Simulation summary

LaSnOSe2 (space group P4/nmm) | r²SCAN+rVV10 | R(450 nm): 31 % | R(550 nm): 25 % | R(633 nm): 21 % | R(650 nm): 21 %
V2LiB6 (space group P6/mmm) | r2SCAN meta-GGA | R(450 nm): 45 % | R(550 nm): 61 % | R(633 nm): 63 % | R(650 nm): 63 %
In2Ga4Bi (space group P2/m) | r2SCAN meta-GGA | R(450 nm): 87 % | R(550 nm): 87 % | R(633 nm): 87 % | R(650 nm): 86 %
Heusler SnMnNi2 (space group Fm-3m) | r2SCAN meta-GGA | R(450 nm): 36 % | R(550 nm): 41 % | R(633 nm): 47 % | R(650 nm): 46 %
ZnAlSn2As4 (space group I-42m) | r²SCAN+rVV10 | R(450 nm): 37 % | R(550 nm): 34 % | R(633 nm): 27 % | R(650 nm): 25 %
Cu5Si (space group P4/mmm) | r2SCAN meta-GGA | R(450 nm): 63 % | R(550 nm): 68 % | R(633 nm): 70 % | R(650 nm): 71 %
In2Zn3La3 (space group Cmcm) | r2SCAN meta-GGA | R(450 nm): 56 % | R(550 nm): 56 % | R(633 nm): 57 % | R(650 nm): 57 %
Sc2AgZn3 (space group Pmm2) | r2SCAN meta-GGA | R(450 nm): 46 % | R(550 nm): 50 % | R(633 nm): 62 % | R(650 nm): 64 %
PdRu2Nb (space group P4/mmm) | r2SCAN meta-GGA | R(450 nm): 66 % | R(550 nm): 66 % | R(633 nm): 66 % | R(650 nm): 66 %
CuGaAl2 (space group Cmcm) | r2SCAN meta-GGA | R(450 nm): 80 % | R(550 nm): 80 % | R(633 nm): 80 % | R(650 nm): 79 %
BiZnF6 (space group R-3) | r2SCAN meta-GGA | R(450 nm): 3 % | R(550 nm): 28 % | R(633 nm): 15 % | R(650 nm): 13 %
Mg6RhAu2 (space group P-3m1) | r2SCAN meta-GGA | R(450 nm): 69 % | R(550 nm): 68 % | R(633 nm): 69 % | R(650 nm): 69 %
NiSc2Ge2 (space group P4/mbm) | r2SCAN meta-GGA | R(450 nm): 47 % | R(550 nm): 48 % | R(633 nm): 49 % | R(650 nm): 49 %
Ni2MgGe (space group P6_3/mmc) | r2SCAN meta-GGA | R(450 nm): 39 % | R(550 nm): 58 % | R(633 nm): 60 % | R(650 nm): 60 %
SrSn2Bi2 (space group P21/m) | r²SCAN+rVV10 | R(450 nm): 67 % | R(550 nm): 64 % | R(633 nm): 66 % | R(650 nm): 67 %
In2Ag5Ca (space group Immm) | r2SCAN meta-GGA | R(450 nm): 61 % | R(550 nm): 78 % | R(633 nm): 81 % | R(650 nm): 82 %